Calculated properties

ferroelectric Pca2_1 Hf0.5Zr0.5O2(001) film sandwiched between W(110) electrodes under short-circuit conditions, 8 cation planes thick, ordered alloy, bcc W strained to fit the film, abrupt single-domain model, polarization counted from cubic fluorite, with W in place of all the outermost cations and 1 O added for each outermost cation at its top interface, polarized toward the top interface; TASK on r2SCAN+rVV10 geometries (remark: the same calculation in HSE06 missed its lab check); conduction-band offset from the electrode Fermi level (P away from the interface) 1.89 eV; electron barrier height for polarization directed toward the interface 1.81 eV; φBp at the interface where P points from the electrode into the film 3.46 eV; Φp (P pointing toward the interface) 3.54 eV
metal-ferroelectric-metal stack of (001)-oriented P4mm PbTiO3 and Pt(001) electrodes at zero bias, 17 cation planes thick, ending in TiO2, fcc Pt strained to fit the film, abrupt single-domain model, with Nb in place of all the outermost cations at its top interface, polarized away from the top interface; r2SCAN+rVV10 (remark: the same calculation in HSE06 missed its lab check); conduction-band offset from the electrode Fermi level (P away from the interface) 0.39 eV; electron barrier height for polarization directed toward the interface 0.57 eV; φBp at the interface where P points from the electrode into the film 1.66 eV; Φp (P pointing toward the interface) 1.48 eV